Computed values

HSE06 gives interstitial H near the interface of amorphous Al2O3 on β-Ga2O3(-201) (0.2 Å into the β-Ga2O3 from interface 1, bonded to 1 O at charge +1, bonded to 3 Al at charge -1) (remark: one site in one model; one charge is only metastable; includes a wider rearrangement of the stack; not converged with the cell's size; this method missed its lab check) a (+1/-1) charge transition level above the VBM of amorphous Al2O3 of 3.62 eV and an E_c − E(+1/-1), amorphous Al2O3 of 1.82 eV.
r2SCAN+rVV10 predicts that the etch step *TiI2 + *I → TiI3(g) (the Ti is an adatom, and takes I from the terrace) on Ti(0001) with a terrace I coverage of 3.4 nm⁻² (surface area of 1.19 nm² per cell) (remark: r2SCAN+rVV10's magnetism here may be an artefact; the saddle may be that of another motion) has a Ti-I separation at the saddle point (bond formed in the reaction) of 2.90 Å, a Ti–I distance at the saddle point, shorter of two bonds broken by the reaction of 4.05 Å, a r‡(Ti-I), longer of two cleaved bonds of 4.05 Å and a lower bound on ν‡, the imaginary frequency at the saddle point of 20 cm^-1.
dielectric-dependent r2SCAN hybrid on r2SCAN geometries predicts that Si-site Ta impurity at the 90-degree Shockley partial dislocation in Si (Fd-3m, No. 227) (Burgers vector 1/6⟨112⟩, line along ⟨110⟩, glide plane (111), core structure: glide set, with the double-period reconstruction, one defect per 15.4 Å of line) (remark: the same calculation in r2SCAN missed its lab check) has an E_b to the dislocation (q = 0, E_b > 0 attractive) of 1.36 eV.
PBEsol on HSE06 geometries gives a nearest-neighbor Ta_{Hf}–V_{O} pair in ordered Hf0.5Zr0.5O2 (Pc, No. 7) (polar orthorhombic phase, Hf and Zr in alternate (001) planes, charge -2, spin 1/2, on the O site with 1 Hf and 2 Zr at a mean 2.11 Å, about C1 symmetry, nucleus: Ta with 5 O at 2.04 to 2.38 Å and 1 Zr at 2.83 Å, part of the defect and with the most spin) a N↑ − N↓ in the atom's Voronoi cell of 0.507 electrons.
harmonic transition-state theory on r2SCAN+rVV10//rev-vdW-DF2 predicts that Br loss from SiBr2* to give SiBr* and Br* on the Si-terminated (10-12) facet of NbSi2 already carrying 15.6 Si adatoms per nm² (in-plane cell area 1.53 nm²) (remark: the same calculation in rev-vdW-DF2 missed its lab check on clean surfaces' barriers; the surface itself rearranges; an adsorbed state may be short-lived; the layer has a lower arrangement that the search missed; the layer is metastable) has a lg(k_fwd/s⁻¹) at 200 °C of 8.0, a lg(k_fwd/s⁻¹) at 300 °C of 8.8 and a lg(k_fwd/s⁻¹) at 400 °C of 9.4.
rev-vdW-DF2//r2SCAN+rVV10 predicts that the reaction H2(g) + F* → H* + HF(g) (exchange with a surface group; the two bonds swap partners) at a surface Ge atom on F-covered Ge(001)-2×1 (A = 2.56 nm² per surface cell) (remark: not checked against measurements) has an E_a (relative to the adsorbed state) of 1.41 eV, an E_TS relative to separated reactants of 1.35 eV, a reverse barrier height with respect to the products in their adsorbed state of 1.66 eV and an overall barrier height, largest energy difference between any state and a later, higher one, counting desorption of 1.41 eV.
PBEsol on HSE06 geometries predicts that a nearest-neighbor Sr_{Hf}–Zr_{Hf} pair in m-HfO2 (charge -1, spin 1/2, about C1 symmetry, nucleus: Hf with 7 O at 1.97 to 2.28 Å, 2.1 Å from the atom with the most spin) (remark: the isotropic part lacks core polarization) has a ¹⁷⁷Hf Fermi contact hyperfine interaction of -15.1 MHz and a ¹⁷⁷Hf anisotropic hyperfine parameter b (A∥ = a + 2b) of -1.02 MHz.
HSE06 gives Hf_{Ge} in hexagonal GeO2 (charge +1, spin 1/2, about C1 symmetry, nucleus: O with 2 Ge at 1.75 Å, 2.91 Å from the atom with the most spin) a l = 1 component of the spin population in the atom's PAW sphere of 0.017 electrons.
r2SCAN+rVV10//rev-vdW-DF2 gives SiH(CH3)3 adsorbed on Mo(110) precovered with 2.9 (CH3)3CN per nm² (1.75 nm² cell) (remark: the same calculation in rev-vdW-DF2 missed its lab check on clean surfaces; an adsorbed state may be short-lived; it may split as it lands; the clean surface's cell may differ in width) an adsorption energy penalty vs. the clean surface (positive = weaker binding) of 0.13 eV.
HSE06 predicts that Cl_{i} in ordered AlSb0.5As0.5 (P-4m2, No. 115) (ordered alloy, chemical potentials referenced to the elemental phases) (remark: a lower state may be missing; not checked against measurements) has a formation energy with the Fermi level at midgap of 0.71 eV, a favoured charge state with the Fermi energy at the middle of the band gap of -1 e, a defect formation energy of the +1 charge state for E_F at the valence band edge of 0.31 eV and a defect formation energy of the -1 charge state for E_F at the valence band edge of 1.39 eV.
rev-vdW-DF2 predicts that an adatom of F on free-standing monolayer MoS2 (2H) under 2% biaxial tension (remark: not checked against measurements) has a neutral defect formation energy referenced to F2 gas of -0.58 eV.
PBE0-D3(BJ)/SMD//B3LYP-D4 predicts that the Si–Si bond-breaking reaction between HF and the silicon model molecule SiH3-SiH3 in H2O solution (etchant 1 mol dm⁻³, 1 additional explicit solvent water, direct route with no adduct) (remark: this method missed its lab check) has a Gibbs free energy of the reactant complex relative to the separated reactants at 25 °C of 26.7 kJ mol⁻¹ and a relative Gibbs energy of the post-reaction complex (25 °C, separated reactants as zero) of -44.2 kJ mol⁻¹.
PBEsol gives wurtzite ZnS with Mg on 41.7% of the cation sites (stress-free, one quasi-random Zn28Mg20S48 cell, uniform polarization reversal through the layered hexagonal structure) (remark: not checked against measurements) an energy barrier for polarization reversal of 208.5 meV per formula unit and an energy difference between the reversed and initial states at fixed dopant positions of -0.1 meV per formula unit.
ωB97M-V//r2SCAN+rVV10 gives the reaction Sn* + 4 F* + 2 NH3(g) → Sn vacancy + SnF2(NH2)2(g) + 2 HF(g) at a top Sn atom (originally bonded to 5 O and 1 F) on fluorinated rutile SnO2(110), with 9.3 F per nm² (1.29 nm² cell) (remark: r2SCAN+rVV10 missed its lab check on which materials etch; sensitive to the slab's thickness) a ΔE_rxn per atom removed (overall reaction) of 6.66 eV.
HSE06 ΔSCF on r2SCAN+rVV10 geometries predicts that a Si atom (in a molecule with no bond to the surface; bonded to 2 N and 2 C) of intact adsorbed SiMe2(NMe2)2 on hydroxylated α-Al2O3(0001), with 15.3 bridging OH per nm² (coverage 0.73 per nm²) (remark: its lab check passed, but had no case like this) has a Si 2p3/2 BE (vs. E_vac of the adsorbate-free surface, one-point calibration to experiment) of 105.58 eV.
r2SCAN+rVV10 gives polar orthorhombic (Pca21) Hf0.25Zr0.75O2 with Ti on 3.12% of the cation sites (stress-free, one quasi-random Zr24Hf7TiO64 cell, uniform polarization reversal with the polar and spacer layers swapping roles) (remark: this method missed its lab check; another path to the same state is lower; real films switch at far lower fields) a forward-switching intrinsic E_c, from the steepest gradient of the energy–polarization path of 15.5 MV/cm and an intrinsic E_c from the steepest slope of the path (backward) of 15.5 MV/cm.